Computed values

crystal	system	functional	remark	r(Ta-S) [Å]
gaseous Ta(SH)	name: (sulfanyl)tantalum	ωB97X-D3(BJ)	a ground state's spin is unsure	2.299